DFT results

Within N12-SX, the (001) surface of SrLa2SnO6 in P21/c (6.0 Å film) is found to have a calculated band gap Eg of 3.87 eV.

Within hybrid DFT (HSE06), CaPdAuGa2 in P4/nmm is found to have a calculated band gap Eg of 0.00 eV.